Calculated properties

Na5H4F (#12) was studied in PET-MAD-S 1.6 (machine-learned potential), where its mean atomic volume equals 13.2 Å³ per atom. SnZrO4 (#51) was studied in MACE-MPA-0 (machine-learned potential), where its mean atomic volume equals 13.0 Å³ per atom. Within DFT-PBEsol, VTiNb2O8 (#44) is found to have a mean atomic volume of 11.0 Å³ per atom. Within DFT-r2SCAN, Pt3Co8 (#12) is found to have a mean atomic volume of 12.2 Å³ per atom. Within DFT-PBEsol, MgHgZn2S4 (R3m) is found to have a mean atomic volume of 21.5 Å³ per atom. Within PET-OMat-S (machine-learned potential), Ca2Ni3CuSi2 (P3m1) is found to have a mean atomic volume of 17.2 Å³ per atom. Cd2Au4Ca (#139) was studied in DFT-r2SCAN, where its mean atomic volume equals 20.3 Å³ per atom. Zn2AgLa (#62) was studied in SevenNet-l3i5 (machine-learned potential), where its mean atomic volume equals 21.6 Å³ per atom. Within DFT-PBEsol, CuZrSiAs (#129) is found to have a mean atomic volume of 15.8 Å³ per atom. WV3B8 (#191) was studied in DFT-PBEsol, where its mean atomic volume equals 7.9 Å³ per atom. Cs2TaBr2Cl2I2 (Fmmm) was studied in optB88-vdW, where its mean atomic volume equals 35.6 Å³ per atom. InYNa2Se4 (#10) was studied in DFT-PBEsol, where its mean atomic volume equals 24.5 Å³ per atom. Within MACE-MPA-0 (machine-learned potential), Rh3Co4 (R3m) is found to have a mean atomic volume of 12.7 Å³ per atom. Tl2LaAcTe3Se (#6) was studied in DFT-r2SCAN, where its mean atomic volume equals 38.2 Å³ per atom. Within TPSS, Al2PtNiO8 (#47) is found to have a mean atomic volume of 9.6 Å³ per atom. ZnCu2SiS2Te2 (#42) was studied in DFT-r2SCAN, where its mean atomic volume equals 22.0 Å³ per atom.